DFT results

PBEsol predicts that Zr substituting for Co at the coincidence interface of Si-terminated CoSi2(111) with Ta-terminated WC-type TaN(0001) (1 solute per 0.86 nm², 7:12 surface unit cell match, twist angle 10.9°, TaN strain -2.2% and -2.2%) (remark: not checked against measurements; an idealized interface, with no sites tried inside the TaN) has a segregation energy from its most stable form, off the lattice sites beside an empty Co site, in bulk CoSi2 (negative if bound) (most stable site) of -2.16 eV.
r2SCAN+rVV10 predicts that W-for-Co substitution at the Si-terminated CoSi2(111) ∥ 2L graphene CSL interface (substituting for Co 2.0 Å from the interface plane, one solute atom per 1.10 nm², matched at 3:7 surface cells, rotated by 10.9°, graphene strained by 0.1% and 0.1%) (remark: not checked against measurements; an idealized interface, with no sites tried inside the graphene) has a segregation energy from its most stable form, off the lattice sites beside an empty Co site, in bulk CoSi2 (negative if bound) of -0.70 eV.
PBEsol gives substitutional Mg on Co sites at the Σ11 (113)[1-10] symmetric tilt grain boundary of fluorite-type CoSi2 (one solute per 0.94 nm² of boundary area) (remark: not checked against measurements) a segregation energy from its most stable form, off the lattice sites beside an empty Co site, in bulk CoSi2 (negative if bound) (most stable site) of -2.34 eV.